{"formula": "Pb(PF6)2", "sg": "P-4m2", "xc": "r2SCAN with spin–orbit coupling", "spin splitting of the valence band [meV]": 0.00, "conduction-band spin splitting [meV]": 23, "conduction-band spin-splitting coefficient α [eV Å]": 0.24}
{"formula": "SrInNbO5", "sg": "C2/c", "xc": "r2SCAN with spin–orbit coupling", "spin splitting of the valence band [meV]": 0.00, "valence-band spin-splitting constant [eV Å]": 0.00, "conduction-band spin splitting [meV]": 0.00, "conduction-band spin-splitting coefficient α [eV Å]": 0.00}
{"formula": "C4H3AgN2O", "sg": "P21/c, No. 14", "xc": "r2SCAN with spin–orbit coupling", "spin splitting of the valence band [meV]": 0.00, "valence-band spin-splitting constant [eV Å]": 0.00, "conduction-band spin splitting [meV]": 0.00, "conduction-band spin-splitting coefficient α [eV Å]": 0.00}
{"formula": "MgCu2S2", "sg": "P-3m1, No. 164", "xc": "r2SCAN with spin–orbit coupling", "spin splitting of the valence band [meV]": 0.00, "valence-band spin-splitting constant [eV Å]": 0.00, "conduction-band spin splitting [meV]": 0.00, "conduction-band spin-splitting coefficient α [eV Å]": 0.00}
{"formula": "C12H9ClN4O6", "sg": "P21, No. 4", "xc": "r2SCAN with spin–orbit coupling", "spin splitting of the valence band [meV]": 0.00, "conduction-band spin splitting [meV]": 0.00}
{"formula": "Ca5Te3O14", "sg": "Cmce, No. 64", "xc": "r2SCAN with spin–orbit coupling", "spin splitting of the valence band [meV]": 0.00, "valence-band spin-splitting constant [eV Å]": 0.00, "conduction-band spin splitting [meV]": 0.00, "conduction-band spin-splitting coefficient α [eV Å]": 0.00}
{"formula": "TiGe2F8", "sg": "C2/m", "xc": "r2SCAN with spin–orbit coupling", "spin splitting of the valence band [meV]": 0.00, "valence-band spin-splitting constant [eV Å]": 0.00, "conduction-band spin splitting [meV]": 0.00, "conduction-band spin-splitting coefficient α [eV Å]": 0.00}
{"formula": "Y2CN3Cl", "sg": "Cmmm, No. 65", "xc": "r2SCAN with spin–orbit coupling", "spin splitting of the valence band [meV]": 0.00, "valence-band spin-splitting constant [eV Å]": 0.00, "conduction-band spin splitting [meV]": 0.00, "conduction-band spin-splitting coefficient α [eV Å]": 0.00}